DFT results

HSE06 + transition-state theory with r²SCAN prefactors run on V_O in a-In-Ga-Zn-O (In:Ga:Zn = 10:1:1), 177-atom sample no. 4 (remark: a learned potential made the glass; not checked against measurements; a lower path may be missing) finished: log₁₀(D / cm² s⁻¹) in charge state +2 at 100 °C = -18.4, log₁₀(D / cm² s⁻¹) in charge state +2 at 200 °C = -14.9, log₁₀(D / cm² s⁻¹) in charge state +2 at 300 °C = -12.6, log₁₀(D / cm² s⁻¹) in charge state +2 at 400 °C = -11.1
HSE06 on r²SCAN+rVV10 geometries run on nitrogen-doped HfO₂, monoclinic P21/c polymorph, 3.12% anion-site substitution, 1.56% of O sites vacant as compensation, stress-free, Hf32O61N2 cell (remark: not checked against measurements) finished: highest occupied level relative to that of the polar Pca2_1 phase, aligned at the anions = -0.09 eV, conduction-band offset relative to the polar Pca21 phase (anion-aligned) = 0.16 eV
r²SCAN ΔSCF on r²SCAN+rVV10 geometries run on adsorbate-free Mo (110) facet, surface Mo atom (bonded to 10 Mo, and to Cl of the adsorbate; 0.1 Å above the adsorbate-free surface's top heavy atom; one of 4 alike) beside intact adsorbed Si2Cl6, coverage 0.89 per nm² (remark: its lab check passed, but had no case like this; at best metastable, as a reacted form is lower) finished: binding energy E_b of the molybdenum 3d5/2 level with respect to the Fermi energy after calibration to one experimental line = 227.74 eV, Mo 3d5/2 BE shift from the substrate signal = -0.16 eV, Mo 3d5/2 initial-state shift vs. the substrate line = -0.01 eV, screening component of the substrate-referenced molybdenum 3d5/2 binding-energy shift = -0.15 eV
transition-state theory on rev-vdW-DF2//r²SCAN+rVV10 run on clean Si(001)-2×1 with −1.5% in-plane biaxial strain, reaction SiH2Cl2(g) → SiH2Cl* + Cl* (dissociative adsorption; the two halves go to the two atoms of one dimer) at whichever two nearby dimer atoms give the lowest path (bare Si and bare Si), 2.29 nm² cell (remark: r2SCAN+rVV10 missed its lab check on barriers) finished: log₁₀ of the rate of crossing the barrier from the gas, per free site, in s⁻¹, at p = 1 Torr and T = 400 °C = 2.8, log₁₀ of the rate of crossing the barrier from the gas, per free site, in s⁻¹, at p = 1 Torr and T = 600 °C = 2.4, log₁₀ of the rate of crossing the barrier from the gas, per free site, in s⁻¹, at p = 1 Torr and T = 800 °C = 2.3, log₁₀ of the rate of crossing the barrier from the gas, per free site, in s⁻¹, at p = 1 Torr and T = 1000 °C = 2.2, log10 of the surface reaction rate constant in s⁻¹, starting from the adsorbed state, at 400 °C = 11.1, log10 of the surface reaction rate constant in s⁻¹, starting from the adsorbed state, at 600 °C = 11.3